Simulation summary

Crystal & Case & Functional & Remark & Result \\
\hline
a free-standing (110) film of 16 cation layers cut from monoclinic (P21/c) Hf0.5Zr0.5O2 & Hf and Zr in alternate planes, bare & r2SCAN+rVV10 & not checked against measurements & interplanar spacing of cation planes 13 and 14, indexed from the surface with the higher vacuum energy level 1.447 Å; interplanar spacing of cation planes 14 and 15, indexed from the surface with the higher vacuum energy level 2.257 Å; interplanar spacing of cation planes 15 and 16, indexed from the surface with the higher vacuum energy level 1.272 Å \\
amorphous InGaZnO$_4$ with a low mass density of 5.24 g cm⁻³ & In atom (bonded to 5 O; 2.74 Å from the defect) at interstitial H (charge -1; as a hydroxyl; nearest metals Ga at 2.5 Å, Ga at 2.7 Å, In at 2.7 Å, Ga at 3.3 Å and Zn at 3.3 Å) & DFT (r2SCAN) & such values missed their lab check, which had only other elements; a learned potential made the glass; metals trap two of the electrons, and in HSE06 such forms are almost never as stable as charge +1; includes a lasting rearrangement of the glass & ¹¹⁵In nuclear quadrupole coupling constant (C_Q) 184 MHz; η$_Q$ 0.20 \\
SO$_2$ over a complete fcc-hollow H adlayer on Ru(0001) & coverage 0.99 per nm², intact & rev-vdW-DF2 & not checked against measurements; a bond of the surface opens & adsorption energy E$_{ads}$ (negative = exothermic) -0.55 eV \\
Si-rich a-SiN:H with 13 at.% H (Si$_{52}$N$_{56}$H$_{16}$ model) & reaction Si-N + H2O → Si-OH + H-N of one molecule with one Si-N bond, at one 1.81 Å bond picked for a low product, with the attacked Si bonded to 1 H, 2 N and 1 Si, and the leaving N to 3 Si at angles of 107° and 133° to the bond, with the molecule beside it, before it reacts & r2SCAN+rVV10 & the glass is a bond-switching model & net charge on the attacked Si by Bader partitioning 2.22 e; atoms-in-molecules (AIM) net charge of the leaving nitrogen -2.29 e; net Bader charge on the reacting molecule's O -1.26 e; Bader charge on the transferred H atom 0.61 e \\
the gas-phase reaction PMe2Et → PMe2 + Et & - & CCSD(T)//PBE0-D3(BJ) & - & bond dissociation enthalpy, ΔH_298 297.1 kJ/mol \\
otherwise adsorbate-free GaN(11$\bar{2}$0) surface & reaction H2(g) + C2H5* → H* + C2H6(g) (exchange with a surface group; the molecule's H atom bonds to the surface group's C atom, and the rest of the molecule stays on the surface) at a surface Ga atom, a neighbouring N bears H, 1.14 nm² cell & HSE06-D3(BJ)//r2SCAN+rVV10 & not checked against measurements & activation barrier relative to the adsorbed state 1.63 eV; relative energy of the transition state (zero = separated reactants) 1.46 eV; reverse barrier height with respect to the products in their adsorbed state 1.92 eV; E$_a$,overall incl. desorption (largest energy increase from any state to a later one) 1.63 eV \\
organosilicate glass (SiCOH) with one methyl group to each Si (modelled as Si22C22O33H66) & one Ne atom, at one cell's bottleneck, centred 1.28 Å from the nearest atom of the undisturbed glass, closest contact Ne to H 2.22 Å & PBE0-D3(BJ) on r2SCAN+rVV10 geometries & not checked against measurements; the glass is a bond-switching model & permeation barrier (highest point on the lowest-barrier path through the glass, relative to the free gas) 0.34 eV; activation energy for diffusion, from the most stable site to the top of the easiest path through the glass 0.39 eV \\
Y adatom on free-standing graphene with a hexavacancy (one six-membered ring missing) whose 6 rim atoms are replaced by N & where it lands & r2SCAN+rVV10 & - & Bader effective charge of Y, positive for electron loss 2.16 e; shortest Y-N distance 2.41 Å \\
antipolar orthorhombic (Pbca) HfO2 with Si on 6.25% of the cation sites and uncompensated vacancies on 1.56% of the O sites & stress-free, one quasi-random Hf30Si2O63 cell & DFT (r2SCAN) & not checked against measurements & energy relative to the polar o-phase (Pca2_1) 6.9 meV per formula unit \\
single adatom of Mo on the Ta(110) substrate capped with one pseudomorphic W layer & - & RPBE & the same calculation in r2SCAN+rVV10 missed its lab check on metal adatoms; the added element's arrangement is assumed & energy of adsorption from the free atom (negative for stable adsorption) -5.003 eV \\
gaseous TiCl(NH2)2 & name: diamidochlorotitanium & binary-encounter-Bethe (BEB) theory on Hartree-Fock orbitals with an ωB97M-V threshold & not checked against measurements; Hartree-Fock's electronic state may differ from DFT's & electron collisional ionisation rate coefficient in a Maxwellian plasma with kT_e = 2 eV 4.5e-16 m³/s; electron collisional ionisation rate coefficient in a Maxwellian plasma with kT_e = 3 eV 3e-15 m³/s; electron collisional ionisation rate coefficient in a Maxwellian plasma with kT_e = 5 eV 1.8e-14 m³/s; electron collisional ionisation rate coefficient in a Maxwellian plasma with kT_e = 10 eV 8.6e-14 m³/s \\
aqueous Ga-O scission with HF as the etching species (GaF$_2$(H$_2$O)-OGa(OH)$_2$(H$_2$O) cluster for Ga$_2$O$_3$) & 3 further explicit waters, etchant at 1 mol/L, a path on which the metal first binds the new group & ωB97M-V/SMD//B3LYP-D4 & this method missed its lab check; the change with temperature is unreliable; the metal has fewer neighbors than in many solids, so may react far more easily than its film; the metal may hold too few waters; ωB97M-V's barriers on metals are below measured ones; forms with a further bridge, which can be much lower, were left out & effective activation Gibbs energy at 80 °C (maximum rise above the lowest preceding minimum, reactants included) 21.1 kJ/mol; lg(k/s⁻¹) per bond from Eyring theory at 80 °C and c(etchant) = 1 mol/L 9.7 \\